| Compound | Space group | Functional | Remark | Highest Γ-point phonon frequency [cm⁻¹] |
|---|---|---|---|---|
| Al8P5As3 | Pm, No. 6 | DFT-PBEsol | without LO-TO splitting | 448 |